DFT results

At the PET-OMat-S (machine-learned potential) level, a (0 1 0)-oriented Ge2BiSbTe5 surface (Cm, no. 8) (slab thickness = 6.2 Å) shows an E_surf of 0.05 J m⁻². At the CHGNet 0.3.0 (machine-learned potential) level, the (0001) surface of Tl (thallium) (P63/mmc, no. 194) (slab thickness = 5.6 Å) shows an E_surf of 0.17 J m⁻². As measured, Tl (phase not stated) has a mean surface energy of 0.562 J/m² (545 K, in vacuum or argon). According to PBEsol, a (11-20)-oriented AgCuAl2 surface (R3m, no. 160) (slab thickness = 4.3 Å) (remark: doubtful: it includes the strain energy of another functional's geometry) has an E_surf of 1.41 J m⁻². According to PBEsol, a (10-10)-oriented AgAl surface (R-3m, no. 166) (slab thickness = 5.9 Å) has an E_surf of 1.00 J m⁻². At the PET-OMAD-S (machine-learned potential) level, a (11-20)-oriented AlBNP surface (P3m1, no. 156) (slab thickness = 11.1 Å) shows an E_surf of 1.44 J m⁻². According to PBE, a (0 1 0)-oriented α-ScHO2 surface (Pnma, no. 62) (slab thickness = 4.9 Å) has an E_surf of 1.39 J m⁻². According to vdW-DF-C09, the (11-20) surface of nickeline (nickel arsenide) (slab thickness = 3.6 Å) has an E_surf of 1.07 J m⁻². According to revPBE, the (100) surface of Pt2GeSi (Pmn21) (7.2 Å film) (remark: doubtful: it includes the strain energy of another functional's geometry) has an E_surf of 1.21 J m⁻². According to EAM (force field), a (1 0 0)-oriented AuCu surface (Pmmn, no. 59) (slab thickness = 5.6 Å) has an E_surf of 1.63 J m⁻². At the PET-OMat-S (machine-learned potential) level, a (1 1 0)-oriented CoPd2Ni surface (Pmmm, no. 47) (slab thickness = 4.3 Å) shows an E_surf of 1.52 J m⁻². According to PET-MAD-S 1.6 (machine-learned potential), a (1 0 1)-oriented Cu2Al3 surface (I4/mmm, no. 139) (slab thickness = 10.9 Å) has an E_surf of 1.36 J m⁻². At the PBEsol level, a (11-20)-oriented In2NP surface (P3m1, no. 156) (slab thickness = 5.7 Å) shows an E_surf of 0.65 J m⁻². According to MACE-MPA-0 (machine-learned potential), a (0 1 0)-oriented MgZn3O4 surface (Amm2, no. 38) (slab thickness = 11.7 Å) has an E_surf of 2.27 J m⁻². At the PBEsol level, the (110) surface of MnAu4 (I4/m) (4.6 Å film) shows an E_surf of 1.34 J m⁻². At the revPBE level, a (11-20)-oriented Ga3Al2P5 surface (R3m, no. 160) (slab thickness = 3.9 Å) (remark: doubtful: it includes the strain energy of another functional's geometry) shows an E_surf of 0.59 J m⁻². At the PBE level, a (1 0 0)-oriented C54-titanium disilicide surface (slab thickness = 3.6 Å) (remark: doubtful: it includes the strain energy of another functional's geometry) shows an E_surf of 1.92 J m⁻². At the SevenNet-0 (machine-learned potential) level, a (1 0 0)-oriented Nb2CN surface (Imm2, no. 44) (slab thickness = 6.0 Å) shows an E_surf of 1.98 J m⁻². According to PET-OMat-S (machine-learned potential), the (1 0 0) surface of BaSi (barium monosilicide) (Cmcm, no. 63) (slab thickness = 7.4 Å) has an E_surf of 0.65 J m⁻². At the BLYP level, a (1 1 0)-oriented L10 iron palladium surface (slab thickness = 7.6 Å) (remark: doubtful: it includes the strain energy of another functional's geometry) shows an E_surf of 1.36 J m⁻². At the PBE level, the (110) surface of TaW (Pm-3m) (13.8 Å film) shows an E_surf of 2.86 J m⁻². According to r2SCAN+D3(BJ), the (010) surface of MgCd4STe4 (Cm) (9.1 Å film) (remark: doubtful: it includes the strain energy of another functional's geometry) has an E_surf of 0.40 J m⁻². According to PET-OMat-S (machine-learned potential), a (11-20)-oriented Mg2AsI surface (R3m, no. 160) (slab thickness = 6.7 Å) has an E_surf of 0.29 J m⁻². According to rVV10, a (10-10)-oriented IrPd3 surface (P-3m1, no. 164) (slab thickness = 4.7 Å) (remark: doubtful: it includes the strain energy of another functional's geometry) has an E_surf of 1.85 J m⁻². At the LDA level, a (1 0 0)-oriented TaNbAsP surface (Imm2, no. 44) (slab thickness = 10.1 Å) (remark: doubtful: it includes the strain energy of another functional's geometry) shows an E_surf of 2.79 J m⁻².